First-principles data

When tricarbonyl(trimethylenemethane)ruthenium adsorbed on a full inhibitor layer of bis(dimethylamino)dimethylsilane (bound by SiMe2(NMe2)2 → SiC6H17N2* + ½ H2; 2.0 per nm²), less one molecule per cell, on clean (110) facet of Mo (1.54 nm² cell) is calculated with r2SCAN+rVV10 (remark: the adsorbed molecule has taken so much charge that it has all but reacted; the inhibitors move aside, over an unknown barrier), the closest approach of the molecule's O to any surface Mo atom is 2.10 Å, the closest approach of the molecule's C to any surface Mo atom is 2.09 Å, the height of the precursor's Ru relative to the undisturbed layer's topmost non-H atom is -2.5 Å and the net Bader charge on the adsorbed molecule is -3.38 e.